Calculated properties

Task: estimate the PBE0-D3(BJ)//ωB97X-D3(BJ) result for the gas-phase ligand-exchange reaction SnH$_3$Cl + AlH$_3$ → SnH$_4$ + AlH$_2$Cl (remark: not checked against measurements).
Answer: reaction enthalpy ΔH$_r$ (298 K) -79.4 kJ/mol

Q: What does PW6B95-D3(BJ)//ωB97X-D3(BJ) give for the gas-phase ligand exchange TiH(CH3)Cp2 + SiH4 → TiH2Cp2 + SiH3CH3 (remark: not checked against measurements)?
A: The reaction enthalpy ΔH$_r$ (298 K) is -23.1 kJ/mol.

Task: estimate the PBE0-D3(BJ)//ωB97X-D3(BJ) result for the gas-phase abstraction Cu(P(CH3)3)(acac) + NH2 → Cu(P(CH2)(CH3)2)(acac) + NH3 (acac: acetylacetonate) (remark: the same calculation in ωB97M-V missed its lab check on transition metals' reaction enthalpies).
Answer: reaction enthalpy ΔH$_r$ (298 K) -36.2 kJ/mol

Q: What does r²SCAN-D4//ωB97X-D3(BJ) give for gas-phase silyl group transfer between MoI$_4$ and SiH$_2$Cl$_2$ producing Mo(SiHCl$_2$)I$_3$ and HI (remark: not checked against measurements)?
A: The reaction enthalpy ΔH$_r$ (298 K) is 99.8 kJ/mol.

Q: What does CCSD(T)//ωB97X-D3(BJ) give for the gas-phase ligand exchange SiH3N(CH3)2 + Si(CH3)3(N(CH3)2) → SiH2(N(CH3)2)2 + SiH(CH3)3 (remark: not checked against measurements)?
A: The reaction enthalpy ΔH$_r$ (298 K) is -12.8 kJ/mol.

Task: estimate the ωB97M-V//ωB97X-D3(BJ) result for the gas-phase reaction SiBr$_2$(OH)$_2$ + H$_2$O → SiBr(OH)$_3$ + HBr.
Answer: reaction enthalpy ΔH$_r$ (298 K) -28.8 kJ/mol, ΔG$_{rxn}$ (100 °C, 1 bar) -25.8 kJ/mol, ΔG$_{rxn}$ (200 °C, 1 bar) -25.2 kJ/mol, ΔG$_{rxn}$ (300 °C, 1 bar) -24.8 kJ/mol and ΔG$_{rxn}$ (400 °C, 1 bar) -24.5 kJ/mol

Task: estimate the ωB97M-V//ωB97X-D3(BJ) result for the gas-phase reaction SnCl$_4$ + PH$_3$ → Sn(PH$_2$)Cl$_3$ + HCl.
Answer: reaction enthalpy ΔH$_r$ (298 K) 23.9 kJ/mol, ΔG$_{rxn}$ (100 °C, 1 bar) 17.4 kJ/mol, ΔG$_{rxn}$ (200 °C, 1 bar) 15.9 kJ/mol, ΔG$_{rxn}$ (300 °C, 1 bar) 14.3 kJ/mol and ΔG$_{rxn}$ (400 °C, 1 bar) 12.6 kJ/mol

Q: What does PBE0-D3(BJ)//ωB97X-D3(BJ) give for the gas-phase ligand-exchange reaction SnCl$_2$ + In(CH$_3$)$_3$ → Sn(CH$_3$)Cl + In(CH$_3$)$_2$Cl (remark: not checked against measurements)?
A: The reaction enthalpy ΔH$_r$ (298 K) is -6.1 kJ/mol.

Q: What does r²SCAN-D4//ωB97X-D3(BJ) give for the gas-phase ligand exchange WO2Cl2 + SiH2Cl2 → WH(O)2Cl + SiHCl3 (remark: not checked against measurements)?
A: The reaction enthalpy ΔH$_r$ (298 K) is 41.9 kJ/mol.

Task: estimate the PW6B95-D3(BJ)//ωB97X-D3(BJ) result for the gas-phase ligand-exchange reaction MoBr$_4$ + SiCl$_4$ → MoBr$_3$Cl + SiBrCl$_3$ (remark: not checked against measurements).
Answer: reaction enthalpy ΔH$_r$ (298 K) 15.0 kJ/mol

Q: What does PW6B95-D3(BJ)//ωB97X-D3(BJ) give for the gas-phase oxidative addition Rh(MeCp) + PH3 → RhH(MeCp)(PH2) (remark: the same calculation in ωB97M-V missed its lab check on transition metals' reaction enthalpies)?
A: The reaction enthalpy ΔH$_r$ (298 K) is -179.3 kJ/mol.

Q: What does r²SCAN-D4//ωB97X-D3(BJ) give for the gas-phase ligand exchange RhF6 + GeH4 → RhHF5 + GeH3F (remark: not checked against measurements; a species has a lower, rearranged form)?
A: The reaction enthalpy ΔH$_r$ (298 K) is -71.5 kJ/mol.

Q: What does PW6B95-D3(BJ)//ωB97X-D3(BJ) give for the gas-phase abstraction MoH2(EtCp)2 + H → MoH2(cyclo[C(CHCH3)CHCHCHCH])(EtCp) + H2 (remark: the same calculation in ωB97M-V missed its lab check on transition metals' reaction enthalpies)?
A: The reaction enthalpy ΔH$_r$ (298 K) is -68.3 kJ/mol.

Q: What does PW6B95-D3(BJ)//ωB97X-D3(BJ) give for the gas-phase oxidative addition of HBr to Pt(CH$_3$)$_2$(CO)$_2$ to form PtH(CH$_3$)$_2$Br(CO)$_2$ (remark: the same calculation in ωB97M-V missed its lab check on transition metals' reaction enthalpies; the path may end in a higher isomer of the product)?
A: The reaction enthalpy ΔH$_r$ (298 K) is 5.4 kJ/mol.

Task: estimate the PW6B95-D3(BJ)//ωB97X-D3(BJ) result for the gas-phase protolysis MoH2Cp2 + CH3CH2OH → MoH(CH3CH2O)Cp2 + H2 (remark: the same calculation in ωB97M-V missed its lab check on transition metals' reaction enthalpies).
Answer: reaction enthalpy ΔH$_r$ (298 K) 22.5 kJ/mol

Task: estimate the PW6B95-D3(BJ)//ωB97X-D3(BJ) result for the gas-phase ligand-exchange reaction Zr(C$_2$H$_5$)Cl$_3$ + Zn(C$_2$H$_5$)$_2$ → Zr(C$_2$H$_5$)$_2$Cl$_2$ + Zn(C$_2$H$_5$)Cl (remark: not checked against measurements).
Answer: reaction enthalpy ΔH$_r$ (298 K) 32.0 kJ/mol

Q: What does PW6B95-D3(BJ)//ωB97X-D3(BJ) give for the gas-phase insertion TiBr4 + SiHCl → Ti(SiHBrCl)Br3 (remark: the same calculation in ωB97M-V missed its lab check on transition metals' reaction enthalpies)?
A: The reaction enthalpy ΔH$_r$ (298 K) is -126.1 kJ/mol.

Task: estimate the r²SCAN-D4//ωB97X-D3(BJ) result for the gas-phase reaction TaH$_2$I$_3$ + H$_2$ → TaH$_3$I$_2$ + HI (remark: the same calculation in ωB97M-V missed its lab check on transition metals' reaction enthalpies).
Answer: reaction enthalpy ΔH$_r$ (298 K) 152.7 kJ/mol

Q: What does CCSD(T)//ωB97X-D3(BJ) give for the gas-phase reaction WOF$_2$I$_2$ + HI → WOFI$_3$ + HF (remark: the same calculation in ωB97M-V missed its lab check on transition metals' reaction enthalpies)?
A: The reaction enthalpy ΔH$_r$ (298 K) is 24.7 kJ/mol.

Q: What does PW6B95-D3(BJ)//ωB97X-D3(BJ) give for the gas-phase protolysis Rh(CH2CHCHCH2)Cp + HCl → Rh(CH2CHCHCH2)Cl + CpH (remark: the same calculation in ωB97M-V missed its lab check on transition metals' reaction enthalpies)?
A: The reaction enthalpy ΔH$_r$ (298 K) is 96.1 kJ/mol.

Q: What does PBE0-D3(BJ)//ωB97X-D3(BJ) give for the gas-phase ligand exchange Pt(acac)2 + Al(CH3)2Cl → Pt(acac)Cl + Al(acac)(CH3)2 (acac: acetylacetonate) (remark: not checked against measurements)?
A: The reaction enthalpy ΔH$_r$ (298 K) is 22.1 kJ/mol.

Q: What does CCSD(T)//ωB97X-D3(BJ) give for the gas-phase abstraction Al(CH3)2Cl + Br → Al(CH2)(CH3)Cl + HBr?
A: The reaction enthalpy ΔH$_r$ (298 K) is 45.6 kJ/mol.

Task: estimate the CCSD(T)//ωB97X-D3(BJ) result for the gas-phase reaction ScCl$_3$ + HBr → ScBrCl$_2$ + HCl (remark: the same calculation in ωB97M-V missed its lab check on transition metals' reaction enthalpies).
Answer: reaction enthalpy ΔH$_r$ (298 K) -2.5 kJ/mol

Task: estimate the r²SCAN-D4//ωB97X-D3(BJ) result for the bimolecular gas-phase abstraction step GeH$_3$ + SiF$_4$ → GeH$_3$F + SiF$_3$.
Answer: reaction enthalpy ΔH$_r$ (298 K) 146.9 kJ/mol

Task: estimate the CCSD(T)//ωB97X-D3(BJ) result for the gas-phase abstraction Si(CH3)3(N(CH3)2) + Cl → Si(CH2)(CH3)2(N(CH3)2) + HCl.
Answer: reaction enthalpy ΔH$_r$ (298 K) -6.5 kJ/mol

Task: estimate the ωB97M-V//ωB97X-D3(BJ) result for the gas-phase protolysis WH2Cp2 + CH3SH → WH(CH3S)Cp2 + H2 (remark: this method missed its lab check on transition metals' reaction enthalpies).
Answer: reaction enthalpy ΔH$_r$ (298 K) -26.3 kJ/mol, ΔG$_{rxn}$ (100 °C, 1 bar) -6.2 kJ/mol, ΔG$_{rxn}$ (200 °C, 1 bar) -1.0 kJ/mol, ΔG$_{rxn}$ (300 °C, 1 bar) 4.0 kJ/mol and ΔG$_{rxn}$ (400 °C, 1 bar) 8.8 kJ/mol

Q: What does ωB97M-V//ωB97X-D3(BJ) give for the gas-phase silylation Ni(dmap)2 + SiH2Cl2 → Ni(SiHCl2)(dmap) + Hdmap (Hdmap: 1-dimethylamino-2-propanol, dmap: 1-dimethylamino-2-propoxide) (remark: not checked against measurements; a ground state's spin is unsure)?
A: The reaction enthalpy ΔH$_r$ (298 K) is 121.6 kJ/mol, the ΔG$_{rxn}$ (100 °C, 1 bar) is 96.5 kJ/mol, the ΔG$_{rxn}$ (200 °C, 1 bar) is 90.5 kJ/mol, the ΔG$_{rxn}$ (300 °C, 1 bar) is 84.7 kJ/mol and the ΔG$_{rxn}$ (400 °C, 1 bar) is 79.1 kJ/mol.

Q: What does ωB97M-V//ωB97X-D3(BJ) give for the gas-phase oxidative addition IrH(PF3)3 + HI → IrH2I(PF3)3 (remark: this method missed its lab check on transition metals' reaction enthalpies)?
A: The reaction enthalpy ΔH$_r$ (298 K) is -169.5 kJ/mol, the ΔG$_{rxn}$ (100 °C, 1 bar) is -105.9 kJ/mol, the ΔG$_{rxn}$ (200 °C, 1 bar) is -88.1 kJ/mol, the ΔG$_{rxn}$ (300 °C, 1 bar) is -70.3 kJ/mol and the ΔG$_{rxn}$ (400 °C, 1 bar) is -52.5 kJ/mol.

Q: What does PBE0-D3(BJ)//ωB97X-D3(BJ) give for the gas-phase abstraction (η6-ethylbenzene)(η4-1,3-butadiene)ruthenium + F → Ru(cyclo[C(CHCH$_3$)CHCHCHCHCH])(CH$_2$CHCHCH$_2$) + HF (PhEt: ethylbenzene) (remark: the same calculation in ωB97M-V missed its lab check on transition metals' reaction enthalpies)?
A: The reaction enthalpy ΔH$_r$ (298 K) is -191.0 kJ/mol.

Task: estimate the PW6B95-D3(BJ)//ωB97X-D3(BJ) result for the ligand exchange Sb(N(CH$_3$)$_2$)3 + Al(CH$_3$)$_3$ → Sb(N(CH$_3$)$_2$)2(CH$_3$) + Al(N(CH$_3$)$_2$)(CH$_3$)$_2$ in the gas phase (remark: not checked against measurements).
Answer: reaction enthalpy ΔH$_r$ (298 K) -63.1 kJ/mol

Q: What does r²SCAN-D4//ωB97X-D3(BJ) give for the gas-phase reaction IrF$_5$I + HI → IrF$_4$I$_2$ + HF (remark: the same calculation in ωB97M-V missed its lab check on transition metals' reaction enthalpies; a species has a lower, rearranged form; strong spin-orbit coupling is left out)?
A: The reaction enthalpy ΔH$_r$ (298 K) is -81.0 kJ/mol.

Q: What does ωB97M-V//ωB97X-D3(BJ) give for the gas-phase addition Mo((CH3)3CN)2Cl2 + CH3OH → Mo((CH3)3CNH)((CH3)3CN)(CH3O)Cl2 (remark: not checked against measurements)?
A: The reaction enthalpy ΔH$_r$ (298 K) is -53.2 kJ/mol, the ΔG$_{rxn}$ (100 °C, 1 bar) is 11.0 kJ/mol, the ΔG$_{rxn}$ (200 °C, 1 bar) is 28.4 kJ/mol, the ΔG$_{rxn}$ (300 °C, 1 bar) is 45.5 kJ/mol and the ΔG$_{rxn}$ (400 °C, 1 bar) is 62.5 kJ/mol.